Simulation summary

## EtOH adsorbed on bare amorphous Al2O3, coverage 0.90 per nm², reacted: split into C2H5O (on Al) and H (on O), 1 O-H bond opened
HSE06-D3//r2SCAN+rVV10 results
remark: not checked against measurements; one small patch, and a learned potential made the glass; other products may be lower
reactive adsorption energy from the gas (negative if exothermic): -2.23 eV

## short-circuited Pt(111)/wurtzite Al0.67Sc0.33N(0001)/Pt(111) capacitor, 8 cation planes thick, ordered alloy with zigzag chains of the rarer cation, fcc Pt strained to fit the film, abrupt single-domain model, polarized from bottom to top, with one added N atom in the layer of cation plane 5 from the bottom, one per 55 Å², neutral cell, planes counted from the interface that the polarization points away from
r2SCAN+rVV10 results
remark: not checked against measurements
defect-induced band shift relative to the Fermi level in cation plane 7: 0.15 eV
defect-induced band shift relative to the Fermi level in cation plane 8: 0.07 eV

## amorphous SiOCN with 11% H (modelled as Si40O40N18C10H14), reaction Si-C + CH3OH → Si-OCH3 + H-C of one molecule with one Si-C bond, at one 1.91 Å bond picked for a low transition state, with the attacked Si bonded to 1 O and 3 C, and the leaving C to 4 Si at angles of 106°, 107° and 122° to the bond
r2SCAN+rVV10 results
remark: this method missed its lab check on reaction energies; the glass is a bond-switching model
reaction energy (from the free gas and the empty glass, negative if favourable): 0.12 eV

## antiparallel bilayer of CdI2-type ZnBr2 on GaSe midway between AbbA BaC and AbbA CbA stacking, stacking listed bottom to top, anions in uppercase, layers strained to a common in-plane lattice constant
HSE06-D3(BJ) on r2SCAN+rVV10 geometries results
remark: not checked against measurements; sensitive to the layer spacing, which this method didn't relax
energy relative to AbbA BaC stacking: 14.83 meV per unit cell

## gaseous RuCp(dmpd), name: (cyclopentadienyl)(2,4-dimethylpentadienyl)ruthenium
G0W0@ωB97X-D3(BJ)//ωB97X-D3(BJ) results
remark: not checked against measurements
binding energy of occupied level 1 (counted from the highest, with levels of like energy grouped): 7.2 eV
binding energy of occupied level 2 (counted from the highest, with levels of like energy grouped): 7.3 eV
binding energy of occupied level 3 (counted from the highest, with levels of like energy grouped): 8.0 eV
binding energy of occupied level 4 (counted from the highest, with levels of like energy grouped): 8.2 eV
binding energy of occupied level 5 (counted from the highest, with levels of like energy grouped): 8.5 eV
binding energy of occupied level 6 (counted from the highest, with levels of like energy grouped): 9.7 eV

## adsorbate-free Ta(110), surface Ta atom (bonded to H and 10 Ta, and to P of the adsorbate; 0.1 Å above the adsorbate-free surface's top heavy atom; Ta-Ta 2.78 to 3.55 Å, Ta-adsorbate P 2.43 Å; one of 2 alike) beside reacted PH3 (split into P (on Ta) and 3 × H (on Ta)), adsorbate coverage of 0.81 per nm²
r2SCAN on r2SCAN+rVV10 geometries results
remark: other products may be lower
Bader charge of Ta (ground state): 0.38 e
Bader charge of Ta (with the core hole, counting its charge): -0.37 e

## h-BN (space group P63/mmc), vacancy of B, net spin 1 μB at charge -2 and 0 μB at charge -3, in a metastable form at charge -3
HSE06 + one-dimensional multiphonon theory results
remark: an unsure charge correction; the repulsion is overstated; such values missed their lab check badly, and real capture can be far faster
direct multiphonon capture cross-section at 300 K (electron capture at charge -2): 6.4e-23 cm²
direct multiphonon capture cross-section at 450 K (electron capture at charge -2): 7.9e-22 cm²
direct multiphonon capture coefficient at 300 K (electron capture at charge -2): 6.9e-16 cm³/s
activation energy of the capture cross-section near 300 K (electron capture at charge -2): 0.17 eV

## an O vacancy with added N near the interface of amorphous HfO2 on amorphous SiO2, 2.0 Å into the amorphous HfO2 from interface 1
HSE06 hybrid DFT results
remark: one site in one model; the glass itself may hold the carrier; the passivant doesn't stay bonded at the defect; the defect moves or rebonds away from this site; a nearby site is lower; a lower state of another sort isn't counted; includes a wider rearrangement of the stack; an unsure charge correction; this method missed its lab check
transition level above valence band of amorphous HfO2 (+5/+4): 0.96 eV